G0W0 from r²SCAN predicts that ordered MgTe₀.₇₅Se₀.₂₅ [No. 115] (start: r²SCAN) has a min. Eg^dir (G0W0, r2SCAN start) of 3.94 eV and a minimum direct gap minus fundamental gap from G0W0 on top of r2SCAN of 0.00 eV.